DFT results

1. (100) V8N surface in No. 136: DFT-r2SCAN surface energy γ 2.93 J/m^2
2. (101) Li2B2S5 surface in No. 63: r2SCAN+rVV10 surface energy γ 0.29 J/m^2
3. (10-14) PbTi(BO3)2 surface in No. 148: r2SCAN+rVV10 surface energy γ 0.76 J/m^2
4. zirconium tetrachloride (ZrCl4) in No. 13, (100) surface plane: r2SCAN+rVV10 surface energy γ 0.09 J/m^2
5. (310) BaIr2In3 surface in No. 63: r2SCAN+rVV10 surface energy γ 1.14 J/m^2
6. chromium(II) sulfide (CrS) in No. 194, (11-20) surface plane: DFT-r2SCAN surface energy γ 0.63 J/m^2
7. (10-1) BaSrSiO4 surface in No. 11: DFT-r2SCAN surface energy γ 0.49 J/m^2
8. lithium zinc germanate (Li2ZnGeO4) in No. 7, (10-2) surface plane: DFT-r2SCAN surface energy γ 1.14 J/m^2
9. Zr2CoGe2 in C2/m, (20-1) surface: DFT-r2SCAN surface energy γ 1.57 J/m^2
10. (321) Cr3Si-type Ti3Pt surface: DFT-r2SCAN surface energy γ 2.26 J/m^2
11. (01-12) FeCrO3 surface in No. 148: DFT-r2SCAN surface energy γ 1.42 J/m^2
12. Cu2Al2SeS3 in C2, (20-1) surface: DFT-r2SCAN surface energy γ 0.58 J/m^2
13. magnesium telluride (MgTe) in No. 216, (110) surface plane: DFT-r2SCAN surface energy γ 0.38 J/m^2
14. Nb3Cr3C in Fd-3m, (111) surface, no spin: DFT-r2SCAN surface energy γ 2.80 J/m^2
15. (110) C15 CaAl2 surface in No. 227: DFT-r2SCAN surface energy γ 1.06 J/m^2
16. (11-1) AgAlTeSe surface in No. 9: DFT-r2SCAN surface energy γ 0.34 J/m^2
17. (211) In2GeS surface in No. 122: r2SCAN+rVV10 surface energy γ 0.67 J/m^2
18. Mg2SeS in P-4m2, (100) surface: DFT-r2SCAN surface energy γ 0.60 J/m^2
19. (111) Cu3Au-type Ni3Pt surface: DFT-r2SCAN surface energy γ 1.86 J/m^2
20. (111) Y4Zr3O12 surface in No. 2: DFT-r2SCAN surface energy γ 0.99 J/m^2
21. (210) LiSrAs surface in No. 62: DFT-r2SCAN surface energy γ 0.71 J/m^2
22. (20-1) MnCoSi2 surface in No. 4, spin-paired calculation: DFT-PBEsol surface energy γ 2.61 J/m^2
23. (101) MnGa2 surface in No. 123: DFT-r2SCAN surface energy γ 1.05 J/m^2
24. (130) HfTiZnN surface in No. 63: DFT-r2SCAN surface energy γ 2.04 J/m^2